[r²SCAN+rVV10] orthorhombic SrNbSe3 (Pnma): largest atomic moment = 0.49 μB, magnetisation = 0.00 T, size of the spin polarisation at Fermi level = 0.00 %, lead of parallel spins over the best other order = -9 meV per magnetic atom
[DFT (r2SCAN)] trigonal BaSnMoO6 (P312): density = 5.27 g/cm³, energy above competing phases = 166 meV/atom, cohesive energy = 5.41 eV/atom